GaMg3(111) slab (Pm-3m, No. 221), 10.0 Å thin film
functional: r²SCAN+SOC
surface energy γ: 0.61 J/m²